{"formula": "aqueous conversion of [Hf(C2H5O7P2)(OH)(H2O)3] (pentagonal bipyramidal, singlet, ligand bound by 3 phosphoryl O, protonated at alcohol O and phosphoryl O) to [Hf(C2H6O7P2)(OH)2(H2O)] (octahedral, singlet, ligand bound by 1 alcohol OH and 2 phosphoryl O, protonated at coordinated alcohol O and phosphoryl O ×2)", "case": "balanced by liquid water; ligand, in any protonation state: 1-hydroxyethane-1,1-diphosphonate", "xc": "ωB97M-V/SMD//B3LYP-D4 with no outer waters", "remark": "not checked against measurements", "ΔG° at 25 °C [kJ/mol]": 3.4}